Computed values

When Ge2 O5 Sc2 [P$\bar{3}$m1] is calculated with SG4, the mean electron mass is 0.56 m_e.

We ran rVV10 on C$_{26}$H$_{16}$O$_2$ [P2$_1$/c] (remark: doubtful: the cell isn't fully relaxed) and found that its mean electron mass is 1.29 m_e.